{"compound": "K6BaCl8", "space_group": "Fm-3m", "method": "HSE06", "calculated smallest direct gap [eV]": 6.64, "calculated electronic band gap Eg with SOC included [eV]": 6.60}